{"formula": "Au2CaF12", "sg": "No. 5", "xc": "r²SCAN+rVV10", "shear elastic modulus [GPa]": 7.8, "elastic modulus [GPa]": 20.7, "lateral contraction ratio ν": 0.33, "ρ_calc [g/cc]": 5.24, "bulk modulus B [GPa]": 19.7, "universal anisotropy index (5G_V/G_R + K_V/K_R − 6)": 1.5}
{"formula": "Fe4NiLa5O15", "sg": "No. 12", "xc": "r²SCAN+U", "Fe 3d PDOS per atom integrated over occupied states": 5.6, "centroid of the occupied Fe 3d PDOS (E_F = 0) [eV]": -5.60, "O 2p PDOS per atom integrated over occupied states": 5.0, "centroid of the occupied O 2p PDOS (E_F = 0) [eV]": -2.70}